{"formula": "gaseous SiOF(OH)", "case": "name: fluoro(hydroxo)oxosilicon", "xc": "G0W0@ωB97X-D3(BJ)//ωB97X-D3(BJ)", "binding energy of the occupied level numbered 1 from the HOMO, degenerate sets counted once [eV]": 11.8, "binding energy of the occupied level numbered 2 from the HOMO, degenerate sets counted once [eV]": 12.0, "binding energy of the occupied level numbered 3 from the HOMO, degenerate sets counted once [eV]": 13.4, "binding energy of the occupied level numbered 4 from the HOMO, degenerate sets counted once [eV]": 14.8, "binding energy of the occupied level numbered 5 from the HOMO, degenerate sets counted once [eV]": 16.0, "binding energy of the occupied level numbered 6 from the HOMO, degenerate sets counted once [eV]": 17.1}